Computed values

Ba$_4$Se$_3$SI$_4$ (C2); PBEsol (remark: doubtful); static dielectric constant: 9.2
K$_3$Rh$_3$TeSe$_5$ (Cm); r2SCAN; highest zone-centre vibration of the computed cell: 226.9 cm⁻¹; energy of mixing from KRhSe2 and KRhTe2 in the R-3m structure: 12.01 meV/atom
Cs2K2Mg4SbAs3 (I4mm), +1.5% biaxial strain in the (001) plane; optB88-vdW; volume: 31.0 Å³/atom
Cd$_2$HgS$_3$ (cadmium mercury sulfide) (Cmc2$_1$); r2SCAN; density: 5.636 g/cm³; mean distance to the nearest neighbour: 2.547 Å; lattice constant a: 12.51 Å; lattice constant b: 7.227 Å; lattice constant c: 6.798 Å; mean distance from the S site to its 4 nearest neighbours: 2.553 Å
H3SBr (R3m), +3% uniaxial strain along [1-100]; r2SCAN+D3(BJ); energy relative to the unstrained cell: 0.979 meV/atom; uniaxial stress, positive in tension: 0.719 GPa
Sc2Se3 (Immm), +0.5% uniaxial strain along [010]; PBEsol; lowest optical phonon at the zone centre (negative if imaginary): 69.83 cm⁻¹
LuInSe2 (R3m), -0.5% biaxial strain in the (0001) plane; HISS; computed smallest direct gap: 2.562 eV; energy relative to the unstrained cell: 0.377 meV/atom; mean in-plane stress, positive in tension: -0.434 GPa
ordered Hg$_{0.25}$Mg$_{0.75}$Te (P-43m); HSE06; computed band gap: 1.96 eV
CaNiBN (P4/nmm); PET-OMAD-S (machine-learned potential); shear modulus (Hill average): 81.87 GPa; Young's modulus (Hill average): 204.9 GPa; elastic constant C11: 241.3 GPa; elastic constant C12: 96.76 GPa; elastic constant C13: 76.01 GPa; elastic constant C33: 255.1 GPa
Mg-Ga-Sn compound Mg$_6$GaSn (Amm2); BLYP; volume: 23.1 Å³/atom
Cu$_2$CdSiS$_2$Te$_2$ (C2); PBEsol; volume: 22.6 Å³/atom
ordered TaW$_{0.5}$Mo$_{0.5}$ (F-43m); AM05; density of states within about 0.2 eV of the Fermi level: 0.689 states/eV per atom; mean Fermi velocity: 6.923 10⁵ m/s
Ti-Nb-W-Al compound TiNbWAl (P4mm), 7.5 GPa; revTPSS; volume: 15.6 Å³/atom
TaZr2W3C3 (P3m1); PET-OMat-S (machine-learned potential); formation energy: -0.35 eV/atom
WPd3 (I4/mmm); r2SCAN; density of states within about 0.2 eV of the Fermi level: 0.616 states/eV per atom; mean Fermi velocity: 4.181 10⁵ m/s
Nb5V3Au4 (P1); SevenNet-l3i5 (machine-learned potential) (remark: doubtful: it relaxed to a cell whose proportions differ from the given one's by over 8%); volume: 17.0 Å³/atom